Calculated properties

r2SCAN+rVV10 predicts that GeTeSe4 (P2_1/c) has a heat of formation of -0.14 eV per atom.
r2SCAN meta-GGA gives Sc2WO5 (C2/m) a heat of formation of -3.15 eV per atom.
r2SCAN meta-GGA predicts that SrYSnSb3 (Cmcm) has a heat of formation of -0.77 eV per atom.
r2SCAN+rVV10 predicts that VOSe (C2/m) has a heat of formation of -1.72 eV per atom.
r2SCAN meta-GGA predicts that Ag2HfGeO5 (P2_1/c) has a heat of formation of -1.90 eV per atom.
r2SCAN meta-GGA gives Ga2ZrO5 (C2/c) a heat of formation of -2.58 eV per atom.
r2SCAN+rVV10 gives TlTaS3 (Pnma) a heat of formation of -0.96 eV per atom.
r2SCAN meta-GGA gives TiCrB4 (Pbam) a heat of formation of -0.60 eV per atom.
r2SCAN+U+rVV10 predicts that Cs3MnCl5 (I4/mcm) has a heat of formation of -2.10 eV per atom.
r2SCAN+rVV10 predicts that TaNb2Se5 (P21/m) has a heat of formation of -1.01 eV per atom.
r2SCAN+rVV10 predicts that SiTeO5 (Fddd) has a heat of formation of -1.78 eV per atom.
r2SCAN meta-GGA gives Mn3Al (I4/mmm) a heat of formation of -0.19 eV per atom.
r2SCAN meta-GGA gives Co5Ge (P2_1/m) a heat of formation of 0.05 eV per atom.
r2SCAN+rVV10 gives ScGaSb2 (Pmn2_1) a heat of formation of -0.65 eV per atom.
r2SCAN+U+rVV10 gives Sn2VO5 (P2_1/c) a heat of formation of -2.07 eV per atom.
r2SCAN meta-GGA gives Ba3RhSe5 (P2_1/m) a heat of formation of -1.72 eV per atom.
r2SCAN meta-GGA predicts that InZrN (P-4m2) has a heat of formation of -1.27 eV per atom.
r2SCAN+U gives Cu4FeTiO6 (Cm) a heat of formation of -1.51 eV per atom.
r2SCAN+rVV10 gives SnWO5 (P2_1/c) a heat of formation of -2.11 eV per atom.
r2SCAN+rVV10 predicts that YAl3Se6 (C2/c) has a heat of formation of -1.26 eV per atom.
r2SCAN meta-GGA predicts that NbMn4Al8 (I4/mmm) has a heat of formation of -0.25 eV per atom.
r2SCAN+rVV10 gives AgCu2SbO4 (P2/c) a heat of formation of -0.88 eV per atom.
r2SCAN+U predicts that Sr3MnAsF5 (P6_3mc) has a heat of formation of -3.35 eV per atom.
r2SCAN+U+rVV10 gives manganese selenate (Cmcm) a heat of formation of -1.29 eV per atom.